Simulation summary

1. tetragonal Pt2ScSi2 (space group #129): DFT-r2SCAN unscreened plasma energy of free electrons 4.04 eV, least unscreened plasma energy over polarisations 3.86 eV, lowest plasmon 19.51 eV, sunlight absorbed by an opaque piece 48 %, daylight through a 10 nm film 29 %, width of hyperbolic range 0.00 eV
2. orthorhombic Sn3AuBa2 (space group #69): DFT-r2SCAN plasma frequency 1.58 eV, rms Fermi velocity 3.86 ×10⁵ m/s, resistivity times mean free path 83.5 ×10⁻¹⁶ Ω m², lowest plasma frequency 1.04 eV, highest plasma frequency 1.95 eV, resistivity times mean free path along best axis 60.4 ×10⁻¹⁶ Ω m²
3. monoclinic RhYSr2O6 (space group #14): DFT-r2SCAN mean Bader charge (Sr) 1.62 e, mean Bader charge (Y) 2.17 e, mean Bader charge (Rh) 1.86 e, mean Bader charge (O) -1.21 e
4. trigonal GaCaLiF6 (space group #163): DFT-r2SCAN bulk over shear modulus 2.03, longitudinal sound speed 5.78 km/s, transverse sound speed 3.15 km/s, mean sound speed 3.52 km/s, Debye temperature 456 K, minimum lattice thermal conductivity 1.3 W/(m K)